Simulation summary

With HSE06, we obtain for the W_Si defect in silicon carbodiimide nitride (Aea2) a shortest W–N bond length, q = -4 of 1.80 Å and a W off-site displacement, q = -4 of 0.92 Å.